Calculated properties

NaNiFeO₄ [P2/m] was studied in r2SCAN, where its average volume per atom equals 11.1 Å^3/atom.